Calculated properties

MgC2 (P42/mnm), -1.5% equibiaxial strain in (100) | HSE (remark: doubtful) | harmonic mean of the directional hole effective masses 1.311 m₀
C10H6Cl2N2S2 (P-1) | optB88-vdW (remark: doubtful) | harmonic mean of the directional hole effective masses 6.340 m₀
RuO4 (C2/c), -1% biaxial strain in the (100) plane | rev-vdW-DF2 (remark: doubtful) | harmonic mean of the directional hole effective masses 2.692 m₀
Cu2GeSn3O6 (Cm) | AM05+U | harmonic mean of the directional hole effective masses 0.821 m₀
C7H8Cl2O4 (C2) | rev-vdW-DF2 (remark: doubtful) | harmonic mean of the directional hole effective masses 8.110 m₀
SnSi3O8 (Immm), -2.25% uniaxial strain along [100] | GGA-PBEsol | harmonic mean of the directional hole effective masses 1.358 m₀ | elastic strain energy 7.607 meV/atom | tension-positive uniaxial stress -12.07 GPa
C32H22O2 (P21/c) | DFT-LDA | harmonic mean of the directional hole effective masses 0.902 m₀
CsBrCl2 (P63/mmc), +1% equibiaxial strain in (0001) | HSE (remark: doubtful) | harmonic mean of the directional hole effective masses 2.466 m₀
SrCuOF (P4/nmm) | HSEsol (remark: doubtful) | harmonic mean of the directional hole effective masses 2.886 m₀
C26H26S2 (P-1), P = 3 GPa | DFT-LDA | harmonic mean of the directional hole effective masses 1.226 m₀
post-aragonite CaCO3 | AM05 (remark: doubtful) | harmonic mean of the directional hole effective masses 1.394 m₀
Mg2HgZnS4 (I-42m), +1.5% shear deformation between [100] and [001] | r²SCAN | harmonic mean of the directional hole effective masses 0.498 m₀ | elastic strain energy 0.510 meV/atom | σ_shear 0.484 GPa
C6H2B2Cl2Se4 (P-1), P = 2 GPa | mTASK (remark: doubtful) | harmonic mean of the directional hole effective masses 2.427 m₀
wolframite-type MgWO4 (P2/c), +1.5% uniaxial deformation along [100] | mBJ | harmonic mean of the directional hole effective masses 2.954 m₀
α-B2O3 (P3121) | GGA-PBEsol (remark: doubtful) | harmonic mean of the directional hole effective masses 3.268 m₀
Ca5MgTe5S (Cm), -1.5% equibiaxial strain in (100) | GGA-PBEsol | harmonic mean of the directional hole effective masses 0.353 m₀ | elastic strain energy 3.389 meV/atom | mean biaxial stress (tension positive) -1.208 GPa
MgCdZn2O4 (R3m), +2% equibiaxial strain in (11-20) | r²SCAN | harmonic mean of the directional hole effective masses 0.719 m₀ | elastic strain energy 6.672 meV/atom | mean biaxial stress (tension positive) 4.289 GPa
Br3F (Cmc21), P = 4 GPa | GLLB-SC | harmonic mean of the directional hole effective masses 1.707 m₀
C5H6N2O5 (P-1), -2.4% biaxial strain in the (001) plane | r2SCAN+D3(BJ) | harmonic mean of the directional hole effective masses 2.301 m₀ | elastic strain energy 1.077 meV/atom | mean biaxial stress (tension positive) -0.791 GPa
Sr2CaB6O12 (R-3), with the lattice vectors of Ba2CaB6O12 | r²SCAN | harmonic mean of the directional hole effective masses 2.980 m₀ | median of the optical transition energies 11.94 eV
Ag2AlGaSe4 (I-4), +0.8% equibiaxial strain in (001) | r²SCAN | harmonic mean of the directional hole effective masses 0.387 m₀ | elastic strain energy 0.479 meV/atom | mean biaxial stress (tension positive) 0.400 GPa
ordered Mg0.5Cd0.5Se (P-4m2) | GLLB-SC | harmonic mean of the directional hole effective masses 0.504 m₀
Ba4SbTe2I (I4/mmm) | GGA-PBEsol | harmonic mean of the directional hole effective masses 0.322 m₀ | G_H 15.98 GPa | Young's modulus (Voigt–Reuss–Hill average) 40.36 GPa | single-crystal elastic constant C11 74.43 GPa | single-crystal elastic constant C12 7.21 GPa
MgSnPSb (I212121), with the lattice vectors of MgSnPAs | GGA-PBEsol | harmonic mean of the directional hole effective masses 0.194 m₀
ordered Mg0.5Cd0.5S (P3m1), -1% equibiaxial strain in (10-10) | r²SCAN | harmonic mean of the directional hole effective masses 0.607 m₀ | elastic strain energy 1.229 meV/atom | mean biaxial stress (tension positive) -0.819 GPa
LiC2N3 (Cmcm) | rVV10 (remark: doubtful) | harmonic mean of the directional hole effective masses 2.526 m₀
Mg2SnSiN4 (I-42m), P = 3 GPa | r²SCAN | harmonic mean of the directional hole effective masses 1.375 m₀
Cu2ZnSnO4 (P1) | BLYP (remark: doubtful) | harmonic mean of the directional hole effective masses 3.031 m₀
wurtz-stannite Cu2ZnSiS4, +3% uniaxial deformation along [010] | GGA-PBEsol | harmonic mean of the directional hole effective masses 0.687 m₀ | elastic strain energy 4.649 meV/atom | tension-positive uniaxial stress 2.902 GPa
Cd7STe6 (I-4m2) | r²SCAN | harmonic mean of the directional hole effective masses 0.228 m₀
BaSrLaBiO6 (Cm), with the lattice vectors of BaSrLaTaO6 | DFT-LDA (remark: doubtful) | harmonic mean of the directional hole effective masses 1.170 m₀
SrZrTi2O7 (C2) | r²SCAN | harmonic mean of the directional hole effective masses 3.193 m₀